Calculations on the etch step (*O)3Si(CH3) + H2O(g) → (*O)2Si(CH3)(OH) + *OH (H2O breaking the Si-O back bond) on amorphous SiO₂ functionalized with Si-CH₃ at 4.1 groups per nm² (Si center with bond distances of 1.62, 1.64 and 1.67 Å to O and 1.85 Å to C before reaction, 1.62 Å bond cleaved, 1.45 nm² simulation cell) with rev-vdW-DF2//r2SCAN+rVV10 (remark: r2SCAN+rVV10 missed its lab check on barriers; may include the release of crowding strain; one patch of a glass that a learned potential made; one site of one small amorphous model) yield a barrier height ΔE‡ above the adsorbed pre-reaction complex of 1.37 eV, a transition-state energy minus the sum of the isolated reactant energies of 1.03 eV and a back-reaction barrier of 0.76 eV.
Calculations on the etch step (*Si)2(*SiH)Si(OH) + HCl(g) → (*Si)2SiCl(OH) + *SiH2 (HCl breaking the Si-Si dimer bond) on Si(100)-(2×1), with one OH and one H on each dimer, and every OH on the same side of the row (1.18 nm² cell) with r2SCAN+rVV10 (remark: this method missed its lab check on barriers) yield a barrier height measured from the adsorbed state of 1.00 eV, a relative energy of the transition state, with the separated reactants as zero of 0.48 eV and a transition-state energy relative to the final state, ETS − EFS of 1.45 eV.